Q: What does r2SCAN give for Ba2CdO7Si2 in P-421m, No. 113?
A: The highest hole effective mass in any crystal direction is 4.32 m₀, the energy separation to the next band at the valence band maximum is 0.24 eV, the smallest vertical gap to the next band up among states near the conduction band edge is 1.56 eV, the smallest energy separation to the next band among states near the valence band maximum is 0.04 eV, the energy separation between the CBM and the opposite-spin conduction band edge is 0.00 eV and the magnitude of the exchange splitting of the valence band edge is 0.00 eV.

Experiment gives Li2O3Ti (phase not stated) a static permittivity of 24.01 (ceramic, microwave, sintered with LiF aid at 950 C).
Q: What does r2SCAN give for Li2O3Ti in Cmc21, No. 36?
A: The static relative permittivity is 7.2.

Task: estimate the r2SCAN result for AgTa(BO3)2 in R-3.
Answer: mean atomic volume 11.2 Å^3/atom

Q: What does HSE06 with spin-orbit coupling give for LiWN2H3 in P-6m2?
A: The HSE06 spin-splitting energy ΔE at the CBM is 19 meV, the HSE06+SOC band gap is 2.11 eV, the VBM spin splitting (HSE06) is 519 meV, the difference between the minimum direct gap and the fundamental gap (HSE06+SOC) is 0.33 eV and the valley splitting at the valence band maximum (HSE06) is 519 meV.

Q: What does a learned potential, in random cells that it relaxed and DFT didn't give for HfMoNb4 in P-3m1, No. 164 (pair: Mo Nb)?
A: The MLIP ordering energy (MLIP-relaxed cells, no DFT relaxation) is -12 meV atom⁻¹.

Task: estimate the r²SCAN, for the best-conducting or the mean polarisation result for LiSn in P4/mmm.
Answer: energy ħω_pl of the lowest plasma resonance (highest-conductivity or mean polarisation) 12.99 eV

Q: What does r²SCAN+rVV10, from the optical spectrum give for Bi2Li2Y in P-3m1, No. 164?
A: The intraband plasma frequency is 3.62 eV.

Q: What does r²SCAN+rVV10 give for Mg3PbSe in P-4m2, No. 115?
A: The density is 4.47 g/cm³, the energy relative to competing phases is 230 meV atom⁻¹, the atomisation energy per atom is 2.70 eV/atom and the N(E_F) is 0.19 per eV per atom.

Q: What does HSE06 give for GePb4S5 in P1, No. 1?
A: The calculated E_g is 1.17 eV.

Task: estimate the HSE06 result for K2Nb4O11 in R3c.
Answer: calculated E_g 4.05 eV

Q: What does r²SCAN+rVV10 give for CaNi2P2 in I4/mmm, No. 139?
A: The magnetic moment per atom is 0.00 μB/atom.

Q: What does a fit to the RPA's screening (on r²SCAN's bands) give for Ba3In2N4 in Pnna?
A: The inverse screening length μ is 1.27 Å⁻¹.